Simulation summary

According to BEEF-vdW, L12 VCo₃ has an average DOS within approximately ±0.4 eV of the Fermi level of 1.071 states/eV per atom.

At the SOGGA level, W substituting for As in Cu3AsS2Se2 in Fmm2 (1 in 4) shows an average DOS within approximately ±0.4 eV of the Fermi level of 0.280 states/eV per atom.

According to r2SCAN meta-GGA, the point defect Zn_{Rh} in Ba₆RhPd₂Au in No. 146 (substituted fraction x = 1/4) has an average DOS within approximately ±0.4 eV of the Fermi level of 0.628 states/eV per atom.

At the MS1 level, Ni2CuSn in Pmmm shows an average DOS within approximately ±0.4 eV of the Fermi level of 0.571 states/eV per atom.

At the HISS level, Ca₂CoPt₃Si₄ in No. 115 (remark: doubtful: the cells may be in different spin or electronic states, so their differences needn't come from the stated change) shows an average DOS within approximately ±0.4 eV of the Fermi level of 0.308 states/eV per atom, a spin polarization near the Fermi level of 2.63 % and a maximum atom-resolved spin moment of 1.296 Bohr magnetons.

According to HSE06 hybrid DFT, TiCoNiZn in No. 119 has an average DOS within approximately ±0.4 eV of the Fermi level of 0.326 states/eV per atom.

At the r2SCAN meta-GGA level, the point defect Mn_{Ru} (6-fold site) in Sc₄Ru₇Ge₆ in No. 229 (substituted fraction x = 1/14) shows an average DOS within approximately ±0.4 eV of the Fermi level of 0.675 states/eV per atom, a spin polarization near the Fermi level of 4.07 % and a maximum atom-resolved spin moment of 3.178 Bohr magnetons.

According to r2SCAN meta-GGA, the point defect Cd_{Nb} in D022 niobium trialuminide (11.1% Cd doping) has an average DOS within approximately ±0.4 eV of the Fermi level of 0.205 states/eV per atom.

At the DFT (PBEsol) level, a neutral W vacancy (site 4 of 4) in W5Mo7 in P2/m (24-atom cell) shows an average DOS within approximately ±0.4 eV of the Fermi level of 0.583 states/eV per atom.

According to r2SCAN meta-GGA, the point defect Vac_{Cu}× in Mo₃Ir₂Cu₃ in No. 155 (32-atom host supercell) has an average DOS within approximately ±0.4 eV of the Fermi level of 0.656 states/eV per atom.

At the DFT (PBEsol) level, the point defect Y_{Ir}× (4-fold site) in Y₄Ir₇Ge₆ in No. 229 (34-atom host supercell) shows an average DOS within approximately ±0.4 eV of the Fermi level of 0.370 states/eV per atom.

At the HSE06 hybrid DFT level, Ga₆NSb₃As₂ in No. 6 shows an average DOS within approximately ±0.4 eV of the Fermi level of 0.101 states/eV per atom.